Simulation summary

ordered In₀.₂Al₀.₈As₀.₈Sb₀.₂ (R3m, no. 160), (112̄0)-oriented surface, slab thickness = 8.3 Å by HISS → computed smallest direct gap 2.163 eV
KHO (P21/c), (010) surface, 5.9 Å film by HSEsol → computed smallest direct gap 4.266 eV
Cl₂Se₂Th (C2/m, no. 12), nanosheet, 1-layer slab by rVV10 → computed smallest direct gap 1.814 eV
lithium calcium bromide (Li₂CaBr₄) (C2/m, no. 12), (110)-oriented surface, slab thickness = 12.1 Å by HISS → computed smallest direct gap 6.158 eV
rubidium copper zirconium sulfide (Rb₂Cu₂ZrS₄) (C2/m, no. 12) by r²SCAN → computed smallest direct gap 0.155 eV
ordered In₀.₄Al₀.₆Sb (Imm2, no. 44), (100)-oriented surface, slab thickness = 8.9 Å by sX-LDA → computed smallest direct gap 1.181 eV
ytterbium bromide (YbBr₂) (Pbcn, no. 60) by HSE12s → computed smallest direct gap 4.048 eV
zinc arsenide (ZnAs₂) (P4₃2₁2, no. 96), (001)-oriented surface, slab thickness = 14.5 Å by r²SCAN → computed smallest direct gap 1.772 eV; vs lab value: bulk ZnAs2 (P21/c): band gap 0.92 eV
copper mercury indium telluride (CuHgInTe₃) (Cm, no. 8), (010)-oriented surface, slab thickness = 4.4 Å by HSE06 → computed smallest direct gap 1.890 eV
Na₂Se₄SiZn (I4̄, no. 82), (100)-oriented surface, slab thickness = 10.0 Å by HISS → computed smallest direct gap 3.657 eV
potassium tin bromide (K₂SnBr₄) (C2/m, no. 12), (100)-oriented surface, slab thickness = 6.2 Å by HSE06 → computed smallest direct gap 3.755 eV
cesium indium bromide (CsInBr₃) (R3̄, no. 148), (101̄0)-oriented surface, slab thickness = 7.0 Å by GAM → computed smallest direct gap 1.334 eV
CuCd2InS4 (I-42m) by HSE06 → computed smallest direct gap 1.484 eV
WMo4Se10 (Cm), sheet, 2 layers by HSEsol → computed smallest direct gap 1.864 eV, hole mass (harmonic mean over directions) 1.190 m_e; vs lab value: bulk Mo0.8W0.2Se2 (alloy, P63/mmc): smallest direct gap 1.55 eV (single crystal, 300 K, A exciton transition energy, exciton binding not added, piezoreflectance)
lithium silver carbide (LiAgC₂) (P6̄m2, no. 187), (112̄0)-oriented surface, slab thickness = 3.8 Å by HISS → computed smallest direct gap 4.625 eV
barium calcium cadmium arsenide (BaCaCdAs₂) (Cmc2₁, no. 36) by TM → computed smallest direct gap 0.871 eV
scandium aluminum niobium oxide (Sc₂AlNbO₇) (Cm, no. 8), (010)-oriented surface, slab thickness = 13.3 Å by HSEsol → computed smallest direct gap 5.409 eV
SeTeW (Pmmn, no. 59), nanosheet, 2L by r2SCAN+rVV10 → computed smallest direct gap 1.204 eV
Br₆Cs₂Ge (Fm3̄m, no. 225) by GW (G₀W₀@r2SCAN) → computed smallest direct gap 3.438 eV
CaGeO3 (R-3), (11-20) surface, 5.2 Å film by HSE06 → computed smallest direct gap 4.742 eV
NaLaTiO4 (P4/nmm) by HSE06 → computed smallest direct gap 4.377 eV
CaF2-type N₂U, (111)-oriented surface, slab thickness = 12.1 Å by mTASK → computed smallest direct gap 1.307 eV
lead cadmium tin sulfide (PbCdSn₂S₄) (Pm, no. 6) by GLLB-SC → computed smallest direct gap 0.607 eV
K2Po (Fm-3m) by HSE06 → computed smallest direct gap 2.328 eV